First-principles data

formula	space group	theory	result
HfCoZnIn	Imm2	hybrid DFT (HSE06)	theoretical energy gap 0.15 eV
Na2SICl3Br2	Fmm2	hybrid DFT (HSE06)	theoretical direct gap Eg,dir 2.282 eV
Zr2GaC	R-3m	N12	ΔHf -0.80 eV atom⁻¹
Al2S2BrI	Pmm2	MACE-MPA-0+D3(BJ) (machine-learned potential)	frequency of the lowest Γ-point optical mode (negative values denote imaginary frequencies) 62.43 cm⁻¹